- WC-type NbN, molybdenum-on-niobium substitution, 25% Mo doping: vdW-DF-cx density of states within about 0.4 eV of the Fermi level 0.275 states/eV per atom